DFT results

In2NiAg3Au2 [Amm2] by MACE-MPA-0 (machine-learned potential) -> E_form -0.1 eV per atom
BiSnAu2 [Pmmn] by r2SCAN -> E_form -0.1 eV per atom
Ca2MgS3 [P-3m1] by MACE-MPA-0 (machine-learned potential) -> E_form -1.9 eV per atom
C5H10N2Se2 [C2/c] by rVV10 -> E_form 0.0 eV per atom